First-principles data

## orthorhombic TiVO₄ (titanium vanadium oxide) (Cmmm, orthorhombic)
PBE results
mean density of states in a window of roughly ±0.2 eV centred on EF: 0.487 states/eV per atom
spin polarisation of the electronic states near the Fermi level: 99.64 %
highest spin magnetic moment among all atomic sites: 0.953 μB

## tetragonal intermetallic Ta₂Al₃ (P4/m, tetragonal), in the Ta₂Ga₃ lattice
PW91 results
mean density of states in a window of roughly ±0.2 eV centred on EF: 0.420 states/eV per atom

## monoclinic PdNi₃Si₄ (palladium nickel silicide) (Pm, monoclinic), +1.2% uniaxial deformation along [001]
r2SCAN results
mean density of states in a window of roughly ±0.2 eV centred on EF: 0.296 states/eV per atom
E_strained − E_unstrained: 0.711 meV per atom
longitudinal stress in uniaxial tension (+) or compression (−): 1.835 GPa

## β-divanadium hydride (C2/m, monoclinic), +3% (001) biaxial strain
PBEsol results
mean density of states in a window of roughly ±0.2 eV centred on EF: 0.671 states/eV per atom
⟨vF⟩: 3.550 10⁵ m/s
E_strained − E_unstrained: 14.93 meV per atom
average in-plane stress (tensile positive): 8.628 GPa